compound; symmetry; case; method; remark; surface energy [J/m²]
monoclinic Mo3Si4Ti2 (100); P21/c, monoclinic; 12.3-Å-thick slab; HSE12s+SOC; doubtful: it includes the strain energy of another functional's geometry; 2.0
Ti3VC2N2; Cm; (010) surface, 7.4 Å film; HSE06 hybrid DFT; doubtful: it includes the strain energy of another functional's geometry; 3.2
orthorhombic CaCuIn2 (010); Cmcm, orthorhombic; 5.3-Å-thick slab; MACE-MPA-0 (machine-learned potential); -; 0.6
LiGaPb2O6; P-31m; (10-10) surface, 14.0 Å film; DFT (PBEsol); -; 1.2
Hf3Pt2PdZnIn2; Amm2; (010) surface, 12.9 Å film; DFT (PBEsol); -; 1.9
SrSc4Ni5; P4/mmm; (110) surface, 4.5 Å film; DFT (PBEsol); -; 1.1
ZnP2; Pna21; (100) surface, 9.2 Å film; DFT (PBEsol); -; 0.6
monoclinic BiBrMnS2 (100); C2/m, monoclinic; 18.7-Å-thick slab; r2SCAN+rVV10; "not the ground state; doubtful: it includes the strain energy of another functional's geometry"; 0.5